Calculated properties

At the HSE level, orthorhombic ZrMnCsSe$_{3}$ (Cmcm) shows a calculated electronic band gap of 0.0 eV.

According to HSE, trigonal NbGa$_{2}$Sr$_{3}$O$_{9}$ (P$\bar{3}$m1) has a calculated electronic band gap of 0.0 eV.

At the HSE level, cubic TcCs$_{2}$I$_{6}$ (Fm$\bar{3}$m) shows a calculated electronic band gap of 1.8 eV.

At the r²SCAN level, cubic Cd$_{3}$Zr (Pm$\bar{3}$m) shows a calculated electronic band gap of 0.0 eV.

At the HSE level, Ba2Ga4SnGe3 (P-4m2) shows a calculated electronic band gap of 0.0 eV.

At the HSE level, LiAcCu2As2 (P-3m1) shows a calculated electronic band gap of 0.0 eV.

At the HSE level, monoclinic Cr$_{2}$Ce$_{5}$S$_{12}$ (C2/m) shows a calculated electronic band gap of 0.4 eV.

According to HSE, hexagonal SnTi$_{3}$N$_{2}$ (P6$_{3}$/mmc) has a calculated electronic band gap of 0.0 eV.

According to HSE, Ba3YTe4 (P2/c) has a calculated electronic band gap of 0.0 eV.

According to HSE, orthorhombic AcCaAsH$_{2}$ (Cmcm) has a calculated electronic band gap of 0.9 eV.

At the HSE level, cubic Ti$_{4}$AgSe$_{8}$ (F$\bar{4}$3m) shows a calculated electronic band gap of 0.3 eV.

According to HSE, orthorhombic ordered Cs$_{1.5}$Na$_{0.5}$Se (Ibam) has a calculated electronic band gap of 2.8 eV.

According to r²SCAN, tetragonal Ga$_{4}$PtPd$_{3}$Sr$_{2}$ (P$\bar{4}$m2) has a calculated electronic band gap of 0.0 eV.

At the HSE level, rhombohedral SnSc$_{3}$Na$_{3}$O$_{8}$ (R$\bar{3}$m) shows a calculated electronic band gap of 5.0 eV.

According to r²SCAN+rVV10, NaSrAg2Te4 (I4mm) has a calculated electronic band gap of 0.0 eV.

According to HSE, tetragonal CdNa$_{6}$O$_{4}$ (P4$_{2}$/nmc) has a calculated electronic band gap of 2.8 eV.

At the GW (G₀W₀@r²SCAN) level, Zn2Ni3O8 (C2/m) shows a calculated electronic band gap of 1.8 eV.

At the HSE level, orthorhombic AlLiRb$_{2}$As$_{2}$ (Ibam) shows a calculated electronic band gap of 2.1 eV.

At the HSE level, triclinic Ge$_{7}$Si$_{25}$ (P1) shows a calculated electronic band gap of 1.1 eV.

According to HSE, rhombohedral PaOSeCl (R3m) has a calculated electronic band gap of 2.2 eV.

According to HSE, monoclinic TbUSe₄ (C2/m, monoclinic) (remark: 4f levels left out) has a calculated electronic band gap of 1.7 eV.

According to r²SCAN, tetragonal Ru$_{2}$BaGe$_{2}$ (I4/mmm) has a calculated electronic band gap of 0.0 eV.

According to HSE, K2Sb2TeS3 (P1) has a calculated electronic band gap of 1.7 eV.

According to HSE, monoclinic Ni$_{8}$La$_{15}$O$_{32}$ (Cm) has a calculated electronic band gap of 0.0 eV.

According to HSE, rhombohedral YSbSe$_{3}$ (R$\bar{3}$) has a calculated electronic band gap of 1.5 eV.

According to HSE, monoclinic C$_{16}$H$_{18}$O$_{2}$ (C2/c) has a calculated electronic band gap of 4.5 eV.

According to r²SCAN, Rb2CoPu3O12 (R-3m) has a calculated electronic band gap of 0.5 eV.

According to r²SCAN, BaZnTi2O6 (C2/c) has a calculated electronic band gap of 3.6 eV.

According to r²SCAN, orthorhombic Ga$_{2}$ZnPt$_{5}$ (Cmmm) has a calculated electronic band gap of 0.0 eV.

According to r²SCAN+rVV10, SrZnBiSb (I4/mmm) has a calculated electronic band gap of 0.0 eV.

At the HSE level, chalcopyrite CuBSe$_{2}$ shows a calculated electronic band gap of 2.4 eV.

According to HSE, orthorhombic MgSrBaS$_{3}$ (Pnma) has a calculated electronic band gap of 3.4 eV.